DFT results

Calculations on ZrCuSn intermetallic [P63mc] with phonons alone in PBEsol, at 300 K yield a mean free path of electrons at 300 K of 5.6 nm. With phonons alone in PBEsol, at 300 K, we obtain for Ni2ZnSi (nickel zinc silicide) [Fm-3m] a mean free path of electrons at 300 K of 9.5 nm. With phonons alone in PBEsol, at 300 K, we obtain for SrPtSi3 (strontium platinum silicide) [I4mm] a mean free path of electrons at 300 K of 8.6 nm. With phonons alone in PBEsol, at 300 K, we obtain for LuRh2Sn intermetallic [I4/mmm] a mean free path of electrons at 300 K of 13.4 nm. Calculations on KNi3HgS2 (potassium nickel mercury sulfide) [R-3m] with phonons alone in PBEsol, at 300 K yield a mean free path of electrons at 300 K of 24.5 nm. Calculations on Na2TaN2 (sodium tantalum nitride) [P-3m1] with phonons alone in PBEsol, at 300 K yield a mean free path of electrons at 300 K of 21.5 nm. Calculations on RhAuZn2 intermetallic [P4/mmm] with phonons alone in PBEsol, at 300 K yield a mean free path of electrons at 300 K of 29.8 nm. With phonons alone in PBEsol, at 300 K, we obtain for V3TiC2As2 [P3m1] a mean free path of electrons at 300 K of 8.6 nm.